Simulation summary

Q: What does r2SCAN+rVV10//rev-vdW-DF2 give for the reaction AlH2(EtCp)* → AlH2* + (EtCp)* on Al-terminated NiAl(100) (remark: the same calculation in rev-vdW-DF2 missed its lab check; an adsorbate's ring lies on the surface, and has nearly left its metal; the barrier may be far too high, as the top wasn't joined to the reactant; no saddle, as the path falls straight to the products)?
A: The barrier along the proposed path, relative to the adsorbed reactant is 0.33 eV.